When neutral antisite Ge on the Al sublattice in YAlGe (I4/mmm, #139) (30 atoms per supercell, pure elements as reference) is calculated with r2SCAN+rVV10, the E_f is 0.6 eV. When Ti4Co5Cu (P4/mmm, #123) is calculated with GGA-PBEsol, the lowest zone-center optical phonon frequency (negative if imaginary) is 68.81 cm^-1. When a C-for-O substitution (site 2 of 2) in NaBaTa2O6 (C2/m, #12) (sublattice concentration 1/18) is calculated with GGA-PBEsol, the electronic density of states near the Fermi level (within about 0.4 eV) is 0.120 states/eV per atom. We ran MACE-MPA-0 (machine-learned potential) on a Ba-for-Sr substitution in SrZnF4 (C2/c, #15) (sublattice concentration 1/4) and found that its ΔE_sub is 0.3 eV. We ran GGA-PBEsol on CuBi3O6 (P2/m, #10) (remark: without LO-TO splitting) and found that its highest phonon wavenumber at q = 0 (without LO–TO splitting) is 587 cm^-1. We ran HSE on WHfS4 (C2/m, #12) and found that its electronic density of states near the Fermi level (within about 0.4 eV) is 0.390 states/eV per atom. We ran r2SCAN+SOC on Sr2IrZn(11-20) surface (R3m, #160) (10.8 Å thin film) and found that its electron work function is 2.9 eV. We ran DFT-LDA on ScCoC2(100) surface (P4/nmm, #129) (5.0 Å thin film) (remark: doubtful: it includes the strain energy of another functional's geometry) and found that its γ_surf is 2.9 J/m².